First-principles data

HSE06 hybrid DFT gives a Ga–C defect pair (Ga_Al–C_O) in alpha-aluminum oxide (R3̄c) (most stable configuration of each charge state) (remark: not checked against measurements) a formation energy change ΔE_form at the VBM for defect charge -2 and a -1.5% hydrostatic change in cell volume of 358 meV, a formation energy change ΔE_form at the VBM for defect charge -2 and a +1.5% hydrostatic change in cell volume of -357 meV, a change in defect formation energy at -2% biaxial strain in the (001) plane for charge state -2, with the Fermi level at the VBM of 631 meV, a change in defect formation energy at +2% biaxial strain in the (001) plane for charge state -2, with the Fermi level at the VBM of -1063 meV, a ΔE_form (-1% strain, uniaxial stress ∥ [100], q = -2, EF at VBM, most stable orientation) of 88 meV and a ΔE_form (+1% strain, uniaxial stress ∥ [100], q = -2, EF at VBM, most stable orientation) of -208 meV. HSE06 hybrid DFT predicts that Al on Hf's site next to La on Hf's site in monoclinic HfO2 (P21/c) (in its lowest form at each charge) (remark: not checked against measurements) has a formation energy change ΔE_form at the VBM for defect charge -2 and a -1.5% hydrostatic change in cell volume of 200 meV, a formation energy change ΔE_form at the VBM for defect charge -2 and a +1.5% hydrostatic change in cell volume of -171 meV, a change in defect formation energy at -2% biaxial strain in the (001) plane for charge state -2, with the Fermi level at the VBM of 280 meV, a change in defect formation energy at +2% biaxial strain in the (001) plane for charge state -2, with the Fermi level at the VBM of -264 meV, a change in defect formation energy at -1% strain under uniaxial stress along [100], charge state -2, Fermi level at the VBM of 133 meV and a change in defect formation energy at +1% strain under uniaxial stress along [100], charge state -2, Fermi level at the VBM of -134 meV. HSE06 hybrid DFT gives a Ta–Al defect pair (Ta_Zr–Al_Zr) in monoclinic zirconium dioxide (P2₁/c) (most stable configuration of each charge state) (remark: not checked against measurements) a hydrostatic strain-induced shift in formation energy for charge state q = 0 at ΔV/V = -1.5% of -168 meV, a hydrostatic strain-induced shift in formation energy for charge state q = 0 at ΔV/V = +1.5% of 169 meV, a strain-induced shift in formation energy under -2% in-plane biaxial strain on (001), charge state q = 0 of -563 meV, a strain-induced shift in formation energy under +2% in-plane biaxial strain on (001), charge state q = 0 of 441 meV, a change in defect formation energy at -1% strain under uniaxial stress along [100], charge state 0 of -58 meV and a change in defect formation energy at +1% strain under uniaxial stress along [100], charge state 0 of 64 meV. HSE06 hybrid DFT predicts that Pt on In's site in zinc-blende InP (F-43m) (in its lowest form at each charge) (remark: the spin is unsure) has a formation energy change ΔE_form at the VBM for defect charge +1 and a -1.5% hydrostatic change in cell volume of -85 meV, a formation energy change ΔE_form at the VBM for defect charge +1 and a +1.5% hydrostatic change in cell volume of 81 meV, a ΔEf at -2% biaxial strain in the (001) plane, lowest-energy defect orientation, q = +1, EF = E_VBM of -110 meV, a ΔEf at +2% biaxial strain in the (001) plane, lowest-energy defect orientation, q = +1, EF = E_VBM of 95 meV, a ΔE_form (-1% strain, uniaxial stress ∥ [110], q = +1, EF at VBM, most stable orientation) of -4 meV and a ΔE_form (+1% strain, uniaxial stress ∥ [110], q = +1, EF at VBM, most stable orientation) of 25 meV.